Calculated properties

| crystal | system | method | remark | (+1/-1) thermodynamic transition level below the conduction band edge [eV] |
|---|---|---|---|---|
| Cl on O's site in amorphous InGaZnO4 of low density (4.75 g/cm³) | at an O site originally bonded to Ga at 1.80 Å, Zn at 1.91 Å, Zn at 2.10 Å | HSE06 (relaxed in HSE06) | a learned potential made the glass; not checked against measurements; one site in one model | -0.36 |